Task: estimate the DFT (PBEsol) result for LiMnOS [P3m1].
Answer: density of states within about 0.2 eV of the Fermi energy 0.295 states/eV per atom, mean carrier speed at the Fermi energy 2.635 10⁵ m/s, near-EF spin polarization -39.03 % and largest single-site spin moment (m_max) 1.880 Bohr magnetons